Sr2AgAu4Ge3 (space group P-4m2) by r²SCAN -> optical reflectivity R at 450 nm 57 %, optical reflectivity R at 550 nm 58 %, optical reflectivity R at 633 nm 56 %, optical reflectivity R at 650 nm 55 %
half-Heusler DyPtBi by r²SCAN -> optical reflectivity R at 450 nm 53 %, optical reflectivity R at 550 nm 49 %, optical reflectivity R at 633 nm 49 %, optical reflectivity R at 650 nm 49 %
Mg2RhAu5 (space group Pbam) by r²SCAN -> optical reflectivity R at 450 nm 60 %, optical reflectivity R at 550 nm 59 %, optical reflectivity R at 633 nm 63 %, optical reflectivity R at 650 nm 63 %
LaMgCu2Zn2 (space group P-3m1) by r²SCAN -> optical reflectivity R at 450 nm 54 %, optical reflectivity R at 550 nm 54 %, optical reflectivity R at 633 nm 62 %, optical reflectivity R at 650 nm 64 %
Mg3PdAu4 (space group P4/mmm) by r²SCAN -> optical reflectivity R at 450 nm 66 %, optical reflectivity R at 550 nm 69 %, optical reflectivity R at 633 nm 76 %, optical reflectivity R at 650 nm 77 %
YCoRu2C (space group P4/mmm) by r²SCAN -> optical reflectivity R at 450 nm 49 %, optical reflectivity R at 550 nm 50 %, optical reflectivity R at 633 nm 50 %, optical reflectivity R at 650 nm 50 %
NiPd4Cu (space group P4/mmm) by r²SCAN -> optical reflectivity R at 450 nm 61 %, optical reflectivity R at 550 nm 68 %, optical reflectivity R at 633 nm 71 %, optical reflectivity R at 650 nm 72 %
YPt5Ge (space group P4/mmm) by r²SCAN -> optical reflectivity R at 450 nm 62 %, optical reflectivity R at 550 nm 58 %, optical reflectivity R at 633 nm 57 %, optical reflectivity R at 650 nm 57 %